Computed values

r2SCAN meta-GGA predicts that Tl2InAlF6 in R-3 has a calculated minimum direct band gap of 3.41 eV and a calculated Eg^SOC of 2.89 eV.
HSE06 hybrid DFT predicts that Br2Cl6Zr in C2/c, #15 has a calculated minimum direct band gap of 3.48 eV and a calculated Eg^SOC of 3.38 eV.
HSE06 hybrid DFT gives AlTe (aluminum telluride) in C2/m, #12 a calculated minimum direct band gap of 1.90 eV, a calculated Eg^SOC of 1.48 eV and a calculated lowest direct energy gap with spin–orbit effects of 1.84 eV.
HSE06 hybrid DFT predicts that Cu2HfSe2S in C2/m has a calculated minimum direct band gap of 1.58 eV, a calculated Eg^SOC of 1.36 eV and a calculated lowest direct energy gap with spin–orbit effects of 1.57 eV.
HSE06 hybrid DFT gives Ni5O8 (nickel oxide) in Imm2, #44 a calculated minimum direct band gap of 1.89 eV.
HSE06 hybrid DFT gives C4H16N10O6Se in P-1, #2 a calculated minimum direct band gap of 4.54 eV and a calculated Eg^SOC of 4.41 eV.
HSE06 hybrid DFT predicts that TlNdAg2S3 (thallium neodymium silver sulfide) in Pnma, #62 (remark: 4f levels left out) has a calculated minimum direct band gap of 2.35 eV, a calculated Eg^SOC of 2.28 eV and a calculated lowest direct energy gap with spin–orbit effects of 2.28 eV.
HSE06 hybrid DFT predicts that Li2Sr3Si2 in Pbcm has a calculated minimum direct band gap of 0.71 eV and a calculated Eg^SOC of 0.71 eV.
HSE06 hybrid DFT predicts that Zn2VO4 (zinc vanadium oxide) in Imma, #74 has a calculated minimum direct band gap of 2.97 eV.
r2SCAN+rVV10 gives RbAg3HfSe4 (rubidium silver hafnium selenide) in P-43m, #215 a calculated minimum direct band gap of 2.11 eV and a calculated Eg^SOC of 1.41 eV.
HSE06 hybrid DFT predicts that BaNiCl5 (barium nickel chloride) in Immm, #71 has a calculated minimum direct band gap of 1.70 eV.
r2SCAN+rVV10 gives Br2F5 in P-1, #2 a calculated minimum direct band gap of 1.54 eV.
HSE06 hybrid DFT predicts that HRb2SbSn in P21/m, #11 has a calculated minimum direct band gap of 0.93 eV, a calculated Eg^SOC of 0.89 eV and a calculated lowest direct energy gap with spin–orbit effects of 0.89 eV.
HSE06 hybrid DFT predicts that C13H11ClO4 in P-1, #2 has a calculated minimum direct band gap of 3.52 eV and a calculated Eg^SOC of 3.19 eV.
HSE06 hybrid DFT predicts that Ta2S3 (tantalum sulfide) in P6322, #182 has a calculated minimum direct band gap of 1.00 eV.
r2SCAN meta-GGA gives Rb2CeW3O12 (rubidium cerium tungsten oxide) in R-3m, #166 a calculated minimum direct band gap of 2.17 eV and a calculated Eg^SOC of 2.04 eV.